{"compound": "12R-Cs₂NaAlF₆", "system": "hole carriers", "method": "HSE06+SOC", "remark": "The holes are so heavy that they may hop rather than move in bands, which the calculation assumes", "(S²σ/τ)_max at T = 300 K [×10¹⁰ W/(m K² s)]": 2.3, "(S²σ/τ)_max at T = 600 K [×10¹⁰ W/(m K² s)]": 3.1, "(S²σ/τ)_max at T = 900 K [×10¹⁰ W/(m K² s)]": 3.6}